rev-vdW-DF2 run on scission of surface-bound CHCCHCHCC into surface-bound CCHCHCC and CH on Ru(10-11) finished: stretched C–C distance of the dissociating bond in the transition state = 1.86 Å, magnitude of the imaginary vibrational wavenumber at the saddle point, slab kept rigid = 310 cm⁻¹, net Bader charge of the adsorbate at the transition state = -1.47 e, zero-point energy contribution to the forward activation barrier = -0.07 eV
rev-vdW-DF2 run on the reaction CCCCC* → CCC* + C2* on Ir(111) finished: stretched C–C distance of the dissociating bond in the transition state = 2.20 Å, magnitude of the imaginary vibrational wavenumber at the saddle point, slab kept rigid = 259 cm⁻¹, net Bader charge of the adsorbate at the transition state = -1.22 e, zero-point energy contribution to the forward activation barrier = -0.09 eV
rev-vdW-DF2 run on surface reaction cyclo[CCHCHCHCH](a) → CHCHCHCHC(a) on the Rh(111) facet finished: stretched C–C distance of the dissociating bond in the transition state = 1.98 Å, magnitude of the imaginary vibrational wavenumber at the saddle point, slab kept rigid = 454 cm⁻¹, net Bader charge of the adsorbate at the transition state = -0.39 e, zero-point energy contribution to the forward activation barrier = -0.07 eV
rev-vdW-DF2 run on reaction C2H2* → 2 CH* on Si-terminated tetragonal WSi2(112) (remark: the surface itself rearranges) finished: stretched C–C distance of the dissociating bond in the transition state = 2.19 Å, magnitude of the imaginary vibrational wavenumber at the saddle point, slab kept rigid = 192 cm⁻¹, net Bader charge of the adsorbate at the transition state = -2.50 e, zero-point energy contribution to the forward activation barrier = -0.08 eV
rev-vdW-DF2 run on surface reaction cyclo[C(CH3)(O)CHCHCHCHCH](a) → CH3C(O)CHCHCHCHCH(a) on the Mo(110) facet finished: stretched C–C distance of the dissociating bond in the transition state = 2.02 Å, magnitude of the imaginary vibrational wavenumber at the saddle point, slab kept rigid = 280 cm⁻¹, net Bader charge of the adsorbate at the transition state = -1.75 e, zero-point energy contribution to the forward activation barrier = -0.07 eV
rev-vdW-DF2 run on bond scission of adsorbed CHCHCHCCH that gives CHCHCHC* and CH* on the Si-terminated (111) surface of CoSi2 (remark: the surface itself rearranges) finished: stretched C–C distance of the dissociating bond in the transition state = 2.02 Å, magnitude of the imaginary vibrational wavenumber at the saddle point, slab kept rigid = 275 cm⁻¹, net Bader charge of the adsorbate at the transition state = -3.04 e, zero-point energy contribution to the forward activation barrier = -0.07 eV
rev-vdW-DF2 run on reaction chain-C6* → CCCC* + C2* on Si-terminated PtSi(011) (axes b < a < c), chain-C6: a chain of bare carbon atoms finished: stretched C–C distance of the dissociating bond in the transition state = 2.12 Å, magnitude of the imaginary vibrational wavenumber at the saddle point, slab kept rigid = 324 cm⁻¹, net Bader charge of the adsorbate at the transition state = -2.63 e, zero-point energy contribution to the forward activation barrier = -0.09 eV
rev-vdW-DF2 run on CHCHCHCHCHC* → CHCHCHC* + C2H2* on Al-terminated γ-TiAl(110) finished: stretched C–C distance of the dissociating bond in the transition state = 2.25 Å, magnitude of the imaginary vibrational wavenumber at the saddle point, slab kept rigid = 265 cm⁻¹, net Bader charge of the adsorbate at the transition state = -4.41 e, zero-point energy contribution to the forward activation barrier = -0.06 eV
rev-vdW-DF2 run on the reaction CH2CO* → CH2* + CO* on Ni-terminated δ-Ni2Si(100) (axes b < a < c) finished: stretched C–C distance of the dissociating bond in the transition state = 1.72 Å, magnitude of the imaginary vibrational wavenumber at the saddle point, slab kept rigid = 229 cm⁻¹, net Bader charge of the adsorbate at the transition state = -0.69 e, zero-point energy contribution to the forward activation barrier = -0.02 eV
rev-vdW-DF2 run on decomposition of adsorbed CHCHCHCHCHCHCCH to adsorbed CHCHCHCHCCH and adsorbed C2H2 on Al-terminated θ-CuAl2(001) (remark: the surface itself rearranges) finished: stretched C–C distance of the dissociating bond in the transition state = 2.22 Å, magnitude of the imaginary vibrational wavenumber at the saddle point, slab kept rigid = 217 cm⁻¹, net Bader charge of the adsorbate at the transition state = -5.02 e, zero-point energy contribution to the forward activation barrier = -0.08 eV
rev-vdW-DF2 run on reaction star-C4* → CCC* + C* on Si-terminated tetragonal MoSi2(112), star-C4: three bare carbon atoms around a fourth (remark: the surface itself rearranges) finished: stretched C–C distance of the dissociating bond in the transition state = 2.14 Å, magnitude of the imaginary vibrational wavenumber at the saddle point, slab kept rigid = 370 cm⁻¹, net Bader charge of the adsorbate at the transition state = -4.38 e, zero-point energy contribution to the forward activation barrier = -0.06 eV
rev-vdW-DF2 run on surface reaction CCHNCC_ads → CCHNC_ads + C_ads over Ni(111) finished: stretched C–C distance of the dissociating bond in the transition state = 1.98 Å, magnitude of the imaginary vibrational wavenumber at the saddle point, slab kept rigid = 401 cm⁻¹, net Bader charge of the adsorbate at the transition state = -1.13 e, zero-point energy contribution to the forward activation barrier = -0.06 eV
rev-vdW-DF2 run on surface reaction cyclo[C(CHC)CHCHCHCH](a) → CHCHC(CHC)CHCH(a) on the Co(0001) facet finished: stretched C–C distance of the dissociating bond in the transition state = 2.01 Å, magnitude of the imaginary vibrational wavenumber at the saddle point, slab kept rigid = 401 cm⁻¹, net Bader charge of the adsorbate at the transition state = -1.29 e, zero-point energy contribution to the forward activation barrier = -0.09 eV
rev-vdW-DF2 run on the reaction C2* → 2 C* on Al-terminated RuAl(100) finished: stretched C–C distance of the dissociating bond in the transition state = 2.22 Å, magnitude of the imaginary vibrational wavenumber at the saddle point, slab kept rigid = 328 cm⁻¹, net Bader charge of the adsorbate at the transition state = -3.30 e, zero-point energy contribution to the forward activation barrier = -0.04 eV
rev-vdW-DF2 run on elementary step CH3C(C)CH* → CH3CC* + CH* on CoAl(110) with mixed Al/Co termination finished: stretched C–C distance of the dissociating bond in the transition state = 1.93 Å, magnitude of the imaginary vibrational wavenumber at the saddle point, slab kept rigid = 331 cm⁻¹, net Bader charge of the adsorbate at the transition state = -1.63 e, zero-point energy contribution to the forward activation barrier = -0.05 eV
rev-vdW-DF2 run on the reaction CH2CO* → CH2* + CO* on Si-terminated MnP-type RhSi(011) (axes b < a < c) finished: stretched C–C distance of the dissociating bond in the transition state = 1.77 Å, magnitude of the imaginary vibrational wavenumber at the saddle point, slab kept rigid = 231 cm⁻¹, net Bader charge of the adsorbate at the transition state = -0.73 e, zero-point energy contribution to the forward activation barrier = -0.05 eV
rev-vdW-DF2 run on the reaction CH2C* → CH2* + C* on Pt(111) finished: stretched C–C distance of the dissociating bond in the transition state = 1.94 Å, magnitude of the imaginary vibrational wavenumber at the saddle point, slab kept rigid = 456 cm⁻¹, net Bader charge of the adsorbate at the transition state = -0.25 e, zero-point energy contribution to the forward activation barrier = -0.09 eV